Calculated properties

Crystal	Space group	System	Theory	Remark	Result
Ti4MoC5	R-3m	B-on-C substitution (B_{C}) (site 1 of 3), 1 out of 20	hybrid DFT (HSE06)	-	density of states N(E) averaged over approximately E_F ± 0.4 eV 0.168 states/eV per atom
BaCaMnCoO5	I4/mmm	-	DFT (PBEsol)	-	density of states N(E) averaged over approximately E_F ± 0.4 eV 0.457 states/eV per atom; spin polarization near E_F -34.65 %; largest local magnetic moment (spin contribution) 2.998 μ_B
Zr4CoGa	P4/mcc	neutral antisite Zr on the Ga sublattice (Zr_{Ga}), supercell of 24 atoms	DFT (LDA)	-	density of states N(E) averaged over approximately E_F ± 0.4 eV 1.226 states/eV per atom
Pd2Rh2Ni	Cm	-	PBEsol+DMFT	-	calculated bandgap energy 0.00 eV
AgCuAu2Sn2 (110) surface	Cmme	8.0 Å thick	hybrid DFT (HSE06)	-	density of states N(E) averaged over approximately E_F ± 0.2 eV 0.325 states/eV per atom
Sn2GeBr6	P-31m	-	vdW-DF3-opt1	-	volume 31.8 A^3/atom
Ca4IrO6	R-3c	S-on-O substitution (S_{O}), 1 out of 24	DFT (LDA)	doubtful: it includes the strain energy of another functional's geometry	substitution energy 3.44 eV
Sc3BiSe4TeS	Cm	-	rev-vdW-DF2	-	ΔE_mix vs. C2/m Bi4Se4TeS and C2/m Sc4Se4TeS 11.83 meV per atom
Nb4Mn4Ni4Al3Ga	P-43m	-	PET-OMat-S (machine-learned potential)	-	v_t (polycrystal) 2.759 km/s; Debye temperature from elastic wave velocities 388.2 K
Ta5Mo3	C2/m	-	DFT (r2SCAN)	-	volume 17.0 A^3/atom
HfTi3Zr8N4	C2/m	-	DFT (r2SCAN)	-	D_calc 6.675 g/cm^3; average nearest-neighbor distance 2.160 Å; unit cell dimension a 10.83 Å; cell length b 9.940 Å; lattice parameter c 5.331 Å; conventional unit cell angle β 106.1 degrees
Mg2CdHg2Te5	C222	-	DFT (r2SCAN)	-	directional harmonic mean hole mass ⟨1/m_h*⟩⁻¹ 0.229 m0; ΔE_mix vs. I-4m2 Mg2Cd3Te5 and I-4m2 Mg2Hg3Te5 1.784 meV per atom
Cu2HgSnTe4	Fmm2	-	DFT (PBEsol)	-	volume 29.5 A^3/atom
MgCr3VS8	R3m	Ti-on-Cr substitution (Ti_{Cr}), 1 out of 6	DFT (r2SCAN)	-	substitution energy -1.94 eV
Ta5Mo	Cmmm	-	HISS	-	density of states N(E) averaged over approximately E_F ± 0.2 eV 0.819 states/eV per atom
Ti4CrGe3 (101) surface	I4/mcm	8.8 Å thick	HSE12s	-	work function φ 3.98 eV
ordered Ga0.25Al0.75Sb	Pmm2	neutral missing Al atom (v_{Al}) (site 1 of 2), supercell of 32 atoms	DFT (PBEsol)	doubtful: the moment doesn't fit the electron count, so bands are partly filled on this k-mesh	total magnetic moment per cell 0.786 μ_B; largest local magnetic moment (spin contribution) 0.048 μ_B
Sc2NO	C2/c	-	r2SCAN+D3(BJ)	-	formation energy per atom -2.86 eV/atom
Ti8Ir2Ga (100) surface	C2/m	11.3 Å thick	hybrid DFT (HSE06)	-	calculated bandgap energy 0.00 eV
BaZnSe2 (001) surface	Pnma	7.6 Å thick	DFT (r2SCAN)	-	calculated bandgap energy 2.15 eV
InGa2AlAs4	I-42m	neutral interstitial Li (Li_{i}), supercell of 32 atoms	hybrid DFT (HSE06)	-	calculated max. energy gap near E_F 1.314 eV; calculated HOMO-LUMO gap 0.000 eV
Ta4Nb3	R-3m	-	DFT (LDA)	doubtful: it includes the strain energy of another functional's geometry	formation energy per atom 0.02 eV/atom
Mg6CuGaO8	P4/mmm	neutral O vacancy (next to 2 Cu and 4 Mg), 32-atom cell	DFT (PBEsol)	-	density of states N(E) averaged over approximately E_F ± 0.4 eV 0.004 states/eV per atom
Li2PbGeSe4	I-42m	neutral Se-on-Pb antisite, 32-atom cell	DD-RSH-CAM	-	calculated max. energy gap near E_F 1.863 eV; calculated HOMO-LUMO gap 1.863 eV